## GeO$_{8}$SnTi$_{2}$(010) surface in Immm, 9.8 Å thick
DFT (PBE) results
EA: 6.54 eV

## ZB AsGa(110) surface, 16.3 Å thick
r2SCAN meta-GGA results
EA: 4.06 eV
lab value: electron affinity = 4.07 eV (single crystal, (110) face, photoelectric threshold minus gap)

## CuInS2 in P3m1, (11-20) surface, 3.9 Å film
DFT (PBE) results
EA: 4.09 eV
lab value: CuInS2 (chalcopyrite, I-42d): electron affinity = 4.04 eV

## AlGa$_{2}$InSb$_{4}$(11$\bar{2}$0) surface in R3m, 11.0 Å thick
r2SCAN+rVV10 results
EA: 4.05 eV

## poitevinite (CuH$_{2}$O$_{5}$S), ultrathin sheet, 2L
PBE+D3(BJ) results
EA: 6.38 eV

## ClHfN, Zr$_{Hf}$ in a sheet, 1 in every 8 substituted
DFT (PBE) results
EA: 4.42 eV

## Se$_{2}$SnZn in R3m, ultrathin sheet, 2L
r2SCAN+D3(BJ) results
remark: doubtful
EA: 5.92 eV

## SiO2, (010) film, about 9 Å thick, with Se for the outermost O
DFT (PBE) results
EA: 5.04 eV

## α-cristobalite GeO$_{2}$(001) surface in P4$_{1}$2$_{1}$2, 9.0 Å thick
PBEsol+D3(BJ) results
EA: 6.05 eV

## Cs$_{2}$O(11$\bar{2}$0) surface in R$\bar{3}$m, 6.4 Å thick
HSE06 hybrid DFT results
EA: 1.42 eV
lab value: Cs2O (R-3m): electron affinity = 0.6 eV

## Bi$_{4}$Sb$_{2}$Te$_{9}$ in C2/m, ultrathin sheet, 2L
PBE+D3(BJ) results
EA: 4.38 eV

## Al$_{3}$In$_{2}$N$_{6}$Sc(10$\bar{1}$0) surface in P31m, 4.9 Å thick
DFT (PBEsol) results
EA: 4.13 eV

## ZrSnS4 in P2/m, sheet, 1 layer
DFT-LDA results
EA: 6.54 eV

## α-SSn(110) surface in Pnma, 9.5 Å thick
DFT (PBE) results
EA: 4.22 eV
lab value: SSn (Pnma): electron affinity = 3.65 eV (single crystal, 300 K, XPS and IPES)

## AsGaIn$_{2}$P$_{2}$(11$\bar{2}$0) surface in P3m1, 4.1 Å thick
DFT (PBEsol) results
EA: 3.69 eV

## Pt$_{4}$S$_{5}$SeTe$_{2}$, ultrathin sheet
PBE+D3(BJ) results
remark: doubtful
EA: 4.95 eV